When Ti3GeO8 (P-4m2) (cell parameters taken from Sn3GeO8) is calculated with PBEsol, the calculated E_gap is 1.99 eV.
We ran WC on GaO (F-43m) and found that its density of states N(E) averaged over approximately E_F ± 0.2 eV is 0.359 states/eV per atom, its Fermi velocity averaged over the Fermi surface is 6.107 10⁵ m/s and its energy per atom referenced to the Immm structure is 490.7 meV/atom.
When VNbCN (P4/nmm) is calculated with PBEsol, the bulk elastic modulus is 307 GPa.
We ran SevenNet-l3i5 (machine-learned potential) on LaZrCo2Si2 (P-3m1) (under biaxial strain of -3% in the (0001) plane, other dimensions fixed) (remark: without LO-TO splitting) and found that its highest optical phonon frequency at Γ is 327 cm^-1.
When GaAl2NP2 (P3m1) (+1% biaxial strain in the (0001) plane) is calculated with PBEsol, the lowest ω_opt(Γ) (< 0 if imaginary) is 81.23 cm^-1.
When CdAl2SiN4 (I-42m) (external pressure of 10 GPa) is calculated with HSE06, the calculated minimum vertical band gap is 4.755 eV.
We ran HSE06 on Ca2MoCuN2 (Pmmm) and found that its net spin moment is 0.49 μB per atom.
When BaSrZn (P4/mmm) (cell parameters taken from BaCaZn) is calculated with PBEsol, the ρλ product along [001] is 27.71 10⁻¹⁶ Ω m².
We ran r2SCAN on Mg2CdZnTe4 (P-4m2) ((110) plane strained biaxially by +3%) and found that its volume is 33.4 Å^3/atom.
When Na3PS4 (Pmn21) is calculated with r2SCAN+D3(BJ), the formation energy from the elements is -1.06 eV/atom.
We ran rigid-ion Morse (force field) on Mg2TiSnO6 (R3) and found that its bulk elastic modulus is 156 GPa.
We ran PBEsol+SOC on Yb2ScInO (P4/mmm) (remark: 4f levels left out) and found that its calculated E_gap is 0.00 eV.